Calculated properties

We ran DFT (r2SCAN) on Al7Au3Lu [R-3c] and found that its number of 3p electrons per aluminum atom in filled states is 2.3 and its occupied Al 3p band center relative to the Fermi level is -3.93 eV.